Computed values

AlRe (P4/nmm)
functional: r2SCAN
density: 12.55 g/cm^3
ΔE vs. competing phases: -25 meV atom⁻¹
atomization energy per atom: 5.93 eV atom⁻¹
electronic density of states at the Fermi level N(E_F): 0.15 per eV per atom

RuK₂Sb₂ (Ibam)
functional: r2SCAN
density: 4.03 g/cm^3
ΔE vs. competing phases: 152 meV atom⁻¹
atomization energy per atom: 2.93 eV atom⁻¹
electronic density of states at the Fermi level N(E_F): 0.52 per eV per atom

FeAg₃Cl₆ (R3̄)
functional: r2SCAN+rVV10
density: 4.49 g/cm^3
ΔE vs. competing phases: 10 meV atom⁻¹
atomization energy per atom: 3.09 eV atom⁻¹

AlAgLi₂ (F4̄3m)
functional: PBE
density: 3.94 g/cm^3
ΔE vs. competing phases: -39 meV atom⁻¹
atomization energy per atom: 2.55 eV atom⁻¹
electronic density of states at the Fermi level N(E_F): 0.33 per eV per atom